TiBr2 (titanium(II) bromide) (P-3m1) / r2SCANh (remark: in its own antiferromagnetic order) / magnetic moment: 0.00 μB per atom
Zr3Al (Pm-3m) / GGA-PBE / magnetic moment: 0.00 μB per atom
AlB2-type manganese diboride (P6/mmm) / AM05 (remark: in its own antiferromagnetic order) / magnetic moment: 0.00 μB per atom; vs lab value: saturation moment per atom = 0.0833 μB (AlB2 type, bulk magnetic measurements)
orthorhombic neodymium ferrite / PBE0 (remark: in its own antiferromagnetic order; 4f moments left out) / magnetic moment: 0.00 μB per atom
dinickel orthosilicate spinel / PBE+U (remark: in its own antiferromagnetic order) / magnetic moment: 0.00 μB per atom
Mn2Al3Si3O11(OH)3 (P21/m) / revPBE+D3 (remark: D3 may have made this false; in its own antiferromagnetic order) / magnetic moment: 0.00 μB per atom
MoPt2-type VPt2 (Immm) / BLYP / magnetic moment: 0.00 μB per atom
Th2S3 (Pnma) / rVV10 / magnetic moment: 0.00 μB per atom